Calculated properties

According to PBEsol, a (110) film of PtNiZn2 (about 9 Å thick ({101} on the underlying tetragonal axes), with Cu for the outermost Ni) has a mean distance to the closest neighbouring atom of 2.545 angstrom, a thickness d from the bottommost to the topmost atom of 6.747 angstrom and a substituent–host nearest-neighbor distance in the film of 2.512 angstrom.